Calculated properties

r2SCAN predicts that an O atom (bonded to 3 Ga; 3.10 Å from the defect) at interstitial H (charge +1; as a hydroxyl; nearest metals Ga at 2.4 Å, Ga at 2.4 Å, Ga at 2.8 Å, Ga at 3.0 Å and Ga at 3.3 Å) in Ga₂O₃ with an amorphous structure (remark: not checked against measurements; a learned potential made the glass; without the cell's charged background, about 0.2 eV higher per unit of positive charge; with the core hole its sign may differ) has an initial-state O 1s core-level binding energy shift relative to the O average in the defect-free film of 0.07 eV and an initial-state ΔBE(O 1s) vs. the same atom without the defect of 0.09 eV.